DFT results

When the reaction Ru(CH2CHCHCH2)(PhEt)* → Ru(CH2CHCHCH)(PhEt)* + H* on Ru(10-11) (PhEt: ethylbenzene) is calculated with rev-vdW-DF2, the absolute value of the transition-state imaginary frequency, frozen slab is 827 1/cm.